Computed values

At the SCAN level, PbSnAlKO₆ (R3) shows an electron effective mass m* of 0.24 m0. At the DFT (PBEsol) level, Ga2Sc3N5 (C2/m) shows an electron effective mass m* of 0.47 m0.